First-principles data

Q: What does RPBE give for Mg diffusion along the Σ19 (331)[1-10] symmetric tilt grain boundary in fcc Al (remark: the same calculation in r2SCAN missed its lab check)?
A: The ΔE_sub of Mg relative to the most stable Mg state there is 0.00 eV, the excess energy of the Mg_Al–V_Al defect complex over the most favorable Mg state there is 0.16 eV and the ΔE_int for Mg (interstitial or interstitialcy, relative to the most stable Mg state there) is 0.28 eV.

Task: estimate the PBEsol result for Mg diffusion along the Σ5 (210)[001] symmetric tilt grain boundary in bcc Mo (remark: the same calculation in r2SCAN missed its lab check).
Answer: ΔE_sub of Mg relative to the most stable Mg state there 0.00 eV, excess energy of the Mg_Mo–V_Mo defect complex over the most favorable Mg state there 0.47 eV and ΔE_int for Mg (interstitial or interstitialcy, relative to the most stable Mg state there) 2.16 eV